Formula  Symmetry  Case  Functional  Mean S–Si distance (defect S to 3 Si neighbours) [Å]  Total magnetic moment (spin contribution) [μ_B]
4H-carborundum  P6₃mc  S-Sc pair (SC–ScSi), 4H structure, net charge +1, C3v-symmetric geometry  DFT-r2SCAN  2.166  0